Simulation summary

PET-OMat-S (machine-learned potential) gives monoclinic CoPt2HfSi4 in Pm (remark: without LO-TO splitting) a highest phonon wavenumber at q = 0 (without LO–TO splitting) of 387 cm-1.

PET-OMat-S (machine-learned potential) predicts that Ti3CN2 in Cmcm has a vt (polycrystal) of 5.902 km s⁻¹ and a Debye temperature ΘD from the average sound velocity of 907.5 K.